First-principles data

When Mg_i in amorphous CaMgSi$_{2}$O$_{6}$ (charge +2, mean over cells) is calculated with r2SCAN (remark: a learned potential made the glass), the Bader charge of Mg (at the transition state of migration) is 1.76 e, the net spin moment (at the transition state of migration) is 0.0 μB, the distance from Mg to its nearest atom (at the transition state of migration) is 1.85 Å and the strain energy of the glass (at the transition state of migration) is 4.62 eV.